DFT results

ScAlN2 [P3m1], neutral Sc-on-Al antisite, 36-atom cell, from the pure elements; PBEsol; E_f: -1.01 eV
(110)-oriented BeZnSe2 surface [I-42d], slab thickness = 7.8 Å; PBEsol+D3(BJ) (remark: doubtful: it includes the strain energy of another functional's geometry); E_surf: 0.87 J/m²
ordered GeTe0.75Se0.25 [R3m]; PET-OMAD-S (machine-learned potential); Debye temperature from elastic wave velocities: 227.8 K
(010)-oriented BeCd4Se2Te3 surface [Cm], slab thickness = 4.3 Å; PBEsol+D3; EA: 3.30 eV
Nb2GaC [P6_3/mmc], neutral interstitial H atom, 32-site supercell, all Δμ = 0 relative to the elemental phases; LDA; E_f: 0.02 eV
SeO3 [C2/m]; PBE+D3(BJ); average bond length from Se to its 6 closest atoms: 1.841 Å
ordered Hf0.5Ti0.5Si [P2_1/m], vanadium on the Hf site, sublattice concentration 1/8; PBE; cell parameter a: 5.119 Å; lattice parameter b: 3.699 Å; c-axis length: 6.708 Å; mean distance between the dopant and its 7 nearest neighbours: 2.631 Å; per-atom volume change ΔV/V_0: -1.528 %
Mg3CdZn2O6 [Cm]; PET-OMat-S (machine-learned potential); V/N: 13.0 Å3/atom
B1 LaP, Ca on the La site, sublattice concentration 1/16; PBEsol; cell parameter a: 5.971 Å; mean distance between the dopant and its 6 nearest neighbours: 3.004 Å; per-atom volume change ΔV/V_0: -0.366 %
CSi3 [P3m1]; LDA; DOS near E_F (about ±0.2 eV): 0.165 states/eV per atom
ordered Zr0.5Ti0.5O2 [I4_1/a], neutral interstitial H atom, 24-site supercell, all Δμ = 0 relative to the elemental phases; MACE-MPA-0+D3(BJ) (machine-learned potential); E_f: 0.09 eV
GaTe, neutral Ga-on-Te antisite in a sheet, 36-atom cell; HSEsol (remark: doubtful: the step to a band edge, which was taken from another method's bands, may not hold here); calculated gap between the highest occupied and lowest unoccupied levels: 0.160 eV